Computed values

Q: What does GGA-PBE give for a sheet of CdI<sub>2</sub> (+2.25% biaxial strain in its plane) (remark: without LO-TO splitting)?
A: The highest optical phonon frequency at Γ is 130 1/cm.

Task: estimate the SCAN result for tetragonal KBiZr<sub>2</sub>O<sub>6</sub> in P4/mmm.
Answer: average electron effective mass 0.46 m_0

Q: What does GGA-PBEsol give for NiAs-type AlP in P6<sub>3</sub>/mmc (+1% biaxial strain in the (0001) plane)?
A: The a is 3.606 Å, the unit-cell parameter c is 5.721 Å, the D<sub>calc</sub> is 2.988 g/cm^3, the mean nearest-neighbour distance is 2.526 Å, the minimum distance from P to its nearest neighbors is 2.526 Å and the distance from phosphorus to the furthest atom in its first coordination sphere is 2.526 Å.
In experiments on unstrained AlP (cubic, F-43m), the density is 2.4 g/cm³ (300 K).

Q: What does PBE+D3(BJ) give for monoclinic SbNbCl<sub>8</sub> in C2/m (at 1 GPa)?
A: The mean atomic volume is 25 Å³/atom.

Task: estimate the GGA-PBE result for trigonal NiIn in P3m1 (on the lattice of AgIn).
Answer: net magnetization 0.1 μ_B/atom

Q: What does PBE+U give for TlNiHf2F11 in P-1?
A: The a is 5.506 Å, the lattice parameter b is 5.742 Å and the unit-cell parameter c is 7.751 Å.

Q: What does PET-OMAD-S (machine-learned potential) give for rhombohedral Zr<sub>2</sub>Rh<sub>4</sub>AlAs in R-3m?
A: The ΔE<sub>f</sub> is -0.8 eV per atom.

Q: What does r²SCAN give for half-Heusler ZrCoBi?
A: The mean atomic volume is 20 Å³/atom.